Calculated properties

We ran DFT-PBEsol on hexagonal GaAlNP (space group P-6m2) (remark: doubtful) and found that its near-Fermi-level density of states (DOS, window half-width ≈ 0.2 eV) is 0.077 states/eV per atom.

We ran DFT-PBE on TiCoAgAl (space group P4mm) (-1.2% biaxial strain in the (001) plane) and found that its near-Fermi-level density of states (DOS, window half-width ≈ 0.2 eV) is 0.921 states/eV per atom, its energy relative to the unstrained structure is 1.157 meV/atom and its average in-plane stress (tensile positive) is -1.274 GPa.

We ran DFT-PBEsol on CrSi2-type HfSn2 and found that its near-Fermi-level density of states (DOS, window half-width ≈ 0.2 eV) is 0.409 states/eV per atom.

We ran DFT-PBE on orthorhombic AuCuSn2 (space group Pmma) (uniaxial strain ∥ [010]: +1.5%) and found that its near-Fermi-level density of states (DOS, window half-width ≈ 0.2 eV) is 0.367 states/eV per atom, its energy relative to the unstrained structure is 0.808 meV/atom and its uniaxial stress (+ tensile, − compressive) is 0.594 GPa.

We ran DFT-r2SCAN on Ta2Nb2AsP3 (space group C2) (-1% uniaxial strain along [100]) (remark: doubtful) and found that its near-Fermi-level density of states (DOS, window half-width ≈ 0.2 eV) is 0.093 states/eV per atom.

We ran BLYP on orthorhombic HfCoSi4 (space group Amm2) (at 4 GPa) and found that its near-Fermi-level density of states (DOS, window half-width ≈ 0.2 eV) is 0.501 states/eV per atom.

We ran DFT (LDA) on W2Si3Ge (space group Amm2) (+1.6% biaxial strain in the (001) plane) and found that its near-Fermi-level density of states (DOS, window half-width ≈ 0.2 eV) is 0.117 states/eV per atom.

When orthorhombic MnCoPtNi (space group Pmmm) (+1.5% (001) biaxial strain) is calculated with DFT (LDA), the near-Fermi-level density of states (DOS, window half-width ≈ 0.2 eV) is 1.182 states/eV per atom, the Fermi velocity averaged over the Fermi surface is 2.586 10⁵ m/s, the spin polarization near E_F is 34.12 % and the highest spin moment of any atom is 2.617 μ_B.